Compound, Space group, System, Theory, Remark, Strain perpendicular to the (001) plane [%]
tetragonal Hf2Au, I4/mmm, -0.75% (001) biaxial strain, GGA-PBEsol, -, 0.990
tetragonal ordered W0.5Mo0.5O3, P4cc, -2.4% (001) biaxial strain, GGA-PBEsol, -, 1.172
monoclinic Li7Mn4CoO12, C2, +2% (001) biaxial strain, GGA-PBEsol, not the ground state, -0.987
tetragonal NiAg2Al3, P4/mmm, -0.75% (001) biaxial strain, GGA-PBE, -, 1.587
Pt5HgP, P4/mmm, +1.2% biaxial strain in the (001) plane, GGA-PBE, -, -1.251
tetragonal CdZn2O3, I-4m2, +0.75% (001) biaxial strain, GGA-PBEsol, -, -1.140
tetragonal Co2NiSi6, I4/mmm, -2.4% (001) biaxial strain, GGA-PBE, -, 3.080
CoNi4Si10, I4/mmm, +1% biaxial strain in the (001) plane, GGA-PBE, -, -1.404
tetragonal WMoCuAl5, P4/mmm, -0.8% (001) biaxial strain, GGA-PBE, doubtful, 0.289
tetragonal HfZrGe2O8, I-4, -1.5% (001) biaxial strain, GGA-PBE, -, 1.344
tetragonal Co2Pt3Si10, I4/mmm, -2.4% (001) biaxial strain, r2SCAN meta-GGA, -, 3.154
orthorhombic perovskite barium titanate, -, -2.4% (001) biaxial strain, GGA-PBEsol, -, 1.426
tetragonal MnFePd3Ni3, P4mm, -1% (001) biaxial strain, GGA-PBEsol, -, 1.221
tetragonal YPaO4, I4_1/amd, +3% (001) biaxial strain, r2SCAN meta-GGA, -, -1.442
tetragonal yttrium nickel borocarbide, I4/mmm, +1% (001) biaxial strain, GGA-PBE, -, -1.052
tetragonal ordered Hg0.75Zn0.25Te, P-4m2, +2.4% (001) biaxial strain, DFT-LDA, -, -3.372
tetragonal TiVFe2, P4/mmm, -1% (001) biaxial strain, GGA-PBEsol, -, 1.068
tetragonal Ag2NiSn, P4/nmm, -1.5% (001) biaxial strain, GGA-PBEsol, -, 2.546
rhombohedral ordered Sb2Se0.5Te2.5, R-3m, -2.25% (001) biaxial strain, PBE+D3(BJ), -, 2.358
tetragonal AgTlI2, I4/mcm, +1% (001) biaxial strain, GGA-PBEsol, -, -0.928
tetragonal YVAs2, P4/mmm, +1.5% (001) biaxial strain, GGA-PBEsol, -, -0.291
tetragonal ordered AlAs0.8Sb0.2, I-4m2, +1% (001) biaxial strain, GGA-PBEsol, -, -1.043
tetragonal FePdNi6, P4/mmm, +1.5% (001) biaxial strain, GGA-PBEsol, -, -1.809
Sc2Te3, C2/c, +3% biaxial strain in the (001) plane, GGA-PBEsol, -, -1.876